| Formula | Space group | Theory | Valence spin splitting [meV] | Valence spin splitting coefficient α [eV Å] | Conduction spin splitting [meV] | Conduction spin splitting coefficient α [eV Å] |
|---|---|---|---|---|---|---|
| Cs₃KAg₂As₂ | Pm | r²SCAN with spin–orbit coupling | 9 | 0.12 | 0.00 | 0.10 |